DFT results

[PBEsol ΔSCF on r²SCAN+rVV10 geometries] pristine C54 TiSi2(001), surface Ti atom (bonded to 8 Si, and to C of the adsorbate; 0.1 Å above the adsorbate-free surface's top heavy atom) beside intact adsorbed MgCp2, coverage 0.64 per nm² (remark: its lab check passed, but had no case like this; the thin slab distorts; the surface is metastable, as it has a lower form; partly dissociated, with a bond stretched by over 18%; its calibration, in a metal, may not carry over): core-level Ti 2p3/2 binding energy (from the Fermi level, calibrated to one measured line) = 454.03 eV
[PBEsol ΔSCF on r²SCAN+rVV10 geometries] clean (100)-oriented TiN surface, surface Ti atom (bonded to 5 N, and to N of the adsorbate; level with the adsorbate-free surface's top heavy atom; one of 3 alike) beside reacted Sn(NMe2)4 (split into C6H18N3Sn (on Ti) and C2H6N (on Ti)), coverage 0.86 per nm² (remark: its lab check passed, but had no case like this; its calibration, in a metal, may not carry over; other products may be lower): core-level Ti 2p3/2 binding energy (from the Fermi level, calibrated to one measured line) = 455.02 eV